Relaxed structures from a DFT study of these cases:
- perovskite SrZrO3 with 2 Hf for Zr in 8 formula units; one quasi-random cell, stress-free
- perovskite SrHfO3; stress-free

They can include metastable forms, forms that only their symmetry keeps from distorting, and reference structures, such as a clean host or a free molecule. Many lattices were held, and may come from another functional. Learned potentials proposed many of the starting structures, and made any amorphous part.

A crystal, started in the perovskite structure (HfSr4Zr3O12), relaxed in PBEsol with the lattice free:
{"group": "P2_1/m", "cell": {"a": 8.177, "b": 8.156, "c": 8.177, "beta": 90.52}, "sites": [["Hf", "2d", 0.5, 0, 0.5], ["O", "2e", 0.0293, 0.25, 0.05], ["O", "2e", 0.0471, 0.75, 0.5301], ["O", "2e", 0.4503, 0.25, 0.9733], ["O", "2e", 0.4726, 0.75, 0.4546], ["O", "4f", 0.0358, 0.042, 0.75], ["O", "4f", 0.2502, 0.5422, 0.0356], ["O", "4f", 0.2507, 0.0389, 0.4641], ["O", "4f", 0.4642, 0.5387, 0.7491], ["Sr", "2e", 0.2306, 0.75, 0.2636], ["Sr", "2e", 0.2383, 0.75, 0.7697], ["Sr", "2e", 0.2631, 0.25, 0.7301], ["Sr", "2e", 0.27, 0.25, 0.2389], ["Zr", "2a", 0, 0, 0], ["Zr", "2b", 0.5, 0, 0], ["Zr", "2c", 0, 0, 0.5]]}

A crystal, started in the perovskite structure (HfSr4Zr3O12), relaxed in r2SCAN+rVV10 with the lattice free:
{"group": "P2_1/m", "cell": {"a": 8.193, "b": 8.177, "c": 8.194, "beta": 90.38}, "sites": [["Hf", "2d", 0.5, 0, 0.5], ["O", "2e", 0.0294, 0.25, 0.0485], ["O", "2e", 0.0445, 0.75, 0.5303], ["O", "2e", 0.452, 0.25, 0.9741], ["O", "2e", 0.4733, 0.75, 0.4576], ["O", "4f", 0.0354, 0.041, 0.75], ["O", "4f", 0.2502, 0.5412, 0.0351], ["O", "4f", 0.2511, 0.0369, 0.4646], ["O", "4f", 0.4647, 0.5365, 0.7488], ["Sr", "2e", 0.2327, 0.75, 0.2632], ["Sr", "2e", 0.2393, 0.75, 0.7678], ["Sr", "2e", 0.2627, 0.25, 0.7317], ["Sr", "2e", 0.2685, 0.25, 0.2401], ["Zr", "2a", 0, 0, 0], ["Zr", "2b", 0.5, 0, 0], ["Zr", "2c", 0, 0, 0.5]]}

A crystal, started in the perovskite structure (HfSr4Zr3O12), relaxed in LDA with the lattice free:
{"group": "P2_1/m", "cell": {"a": 8.109, "b": 8.085, "c": 8.109, "beta": 90.58}, "sites": [["Hf", "2d", 0.5, 0, 0.5], ["O", "2e", 0.0299, 0.25, 0.0523], ["O", "2e", 0.0493, 0.75, 0.5307], ["O", "2e", 0.4482, 0.25, 0.9727], ["O", "2e", 0.4719, 0.75, 0.4527], ["O", "4f", 0.0372, 0.0436, 0.7501], ["O", "4f", 0.2502, 0.5438, 0.037], ["O", "4f", 0.2507, 0.0404, 0.4627], ["O", "4f", 0.4629, 0.5401, 0.749], ["Sr", "2e", 0.2292, 0.75, 0.2645], ["Sr", "2e", 0.2375, 0.75, 0.7711], ["Sr", "2e", 0.2641, 0.25, 0.7286], ["Sr", "2e", 0.2715, 0.25, 0.2381], ["Zr", "2a", 0, 0, 0], ["Zr", "2b", 0.5, 0, 0], ["Zr", "2c", 0, 0, 0.5]]}
